We ran r²SCAN on triclinic Zr₁₀Ta₂AsN₁₁ in P1, triclinic and found that its N(E) within ~0.4 eV of EF is 0.324 states/eV per atom.

When the point defect Ni_Co in rhombohedral V₂Mn₃CoSi₂ (vanadium manganese cobalt silicide) in R3m, rhombohedral (1 in 4) is calculated with GGA-PBEsol, the N(E) within ~0.4 eV of EF is 0.601 states/eV per atom.